Computed values

Crystal	Symmetry	System	Theory	Remark	Result
O at an interstitial site in amorphous In-Zn oxide (In:Zn = 5:1 at. ratio)	-	site whose relaxed q = 0 state is a peroxy group, bonds in Å: first O to Zn 1.95 and In 2.36, second O to Zn 2.12 and In 2.15	HISS	a learned potential made the glass; not checked against measurements, and a related check on crystals missed; one site in one model; includes a lasting rearrangement of the glass	(0/2-) defect level below the bottom of the conduction band 0.77 eV
dicobalt hexacarbonyl tert-butylacetylene adsorbed on hydroxylated hexagonal La2O3(0001), with 10.0 OH per nm²	-	coverage 0.83 per nm², intact	r²SCAN+rVV10	one of several forms of this termination; the surface is metastable, as it has a lower form; a bond of the surface opens	shortest bond from adsorbate C to surface La 3.11 angstrom; shortest bond from adsorbate O to surface La 2.69 angstrom; shortest bond from adsorbate C to surface O 1.32 angstrom; shortest H-bond distance r(H···O), surface-donated 2.29 angstrom; largest change in Co-C bond length on adsorption 0.169 angstrom; largest change in C-O bond length on adsorption 0.105 angstrom
a-InGaO (In:Ga = 1:1)	-	O atom (bonded to 1 In and 2 Ga; 3.60 Å from the defect) at interstitial H (charge -1; as a hydroxyl; nearest metals In at 2.4 Å, Ga at 2.6 Å, In at 2.8 Å, Ga at 3.1 Å and Ga at 3.3 Å)	HSE06 on r²SCAN geometries	such values missed their lab check; a learned potential made the glass; metals trap two of the electrons, and in HSE06 such forms are almost never as stable as charge +1	¹⁷O QCC (C_Q) -6.28 MHz
lithium- and phosphorus-codoped wurtzite AlN, with 12.5% and 12.5% of cation sites occupied, respectively	-	unstressed, one Al₃₆Li₆P₆N₄₈ SQS, uniform polarity inversion across the flat-layer hexagonal state	r2SCAN	the same calculation in r2SCAN+rVV10 missed its lab check; real films switch at far lower fields	intrinsic coercive field for forward switching, from the steepest slope of the energy path 21.7 MV/cm; intrinsic E_c from the steepest slope of the path (backward) 28.0 MV/cm
amorphous indium gallium zinc oxide with an atomic ratio of In:Ga:Zn = 1:4:1	-	Ga atom (bonded to 4 O; 3.42 Å from the defect) at an O vacancy holding one H (charge -1; as H on metal; the missing O was bonded to 1 In, 2 Ga and 1 Zn; nearest metals Ga at 1.7 Å, Zn at 2.1 Å, In at 2.3 Å, Ga at 2.6 Å and Ga at 3.4 Å)	HSE06 on r²SCAN geometries	such values missed their lab check; a learned potential made the glass; metals trap two of the electrons, and in HSE06 such forms are almost never as stable as charge +1; includes a lasting rearrangement of the glass	⁷¹Ga quadrupole coupling constant (C_Q) 10.0 MHz
GaSb (F-43m) with C on 6.25% of the Sb sites (1.1×10²¹ cm⁻³)	-	periodic array of neutral dopants, at the undoped r2SCAN+rVV10 lattice, no spin-orbit coupling	HSE06 on r²SCAN geometries	not checked against measurements	band velocity renormalization v/v_undoped at the Fermi surface (corrected for Brillouin-zone folding) 0.96; spectral weight of the unfolded band at the Fermi surface 85 %; relative C weight in the band's Fermi-surface states 1.1 %; host band weight on the substitution site before doping (at the Fermi surface) 4.8 %
rhombohedral BaTiO3	R3m	Mo on Ti's site	HSE06	less sure for a partly filled d or f shell; a charge may not be stable; the host's gap is unsure	(1+/0) defect level above the top of the valence band 2.87 eV; donor ionization energy (1+/0) 1.28 eV; acceptor ionization energy (0/1-) 2.95 eV; (0/1-) defect level below the bottom of the conduction band 1.21 eV
zinc-blende ZnS	F4̄3m, #216	Fe substituting for Zn	HSE06	this method missed its lab check on levels	free-to-bound emission linewidth at room temperature (electron capture in charge state +1) 0.34 eV